Computed values

* Co (P63/mmc), (30-34) surface, unreconstructed, terrace ending in a close pair of planes, vicinal to (10-11), second lowest-energy edge termination in PBEsol, whose least coordinated atom is Co with 7 neighbours: RPBE on rescaled PBEsol geometries (remark: not checked against measurements) E_surf 2.22 J/m2; vs lab value: Co (Fm-3m): mean surface energy = 2.282 J/m² (high temperature, near melting point)
* CH₃CH₂O on Mo(110) precovered with 1.7 ethylbenzene molecules per nm², 1.75 nm² cell, PhEt: ethylbenzene: r²SCAN+rVV10//rev-vdW-DF2 (remark: the same calculation in rev-vdW-DF2 missed its lab check on clean surfaces; the search may have missed a lower arrangement of the layer; the clean surface's cell may differ in width) adsorption energy difference from the bare surface (positive if weaker) 0.25 eV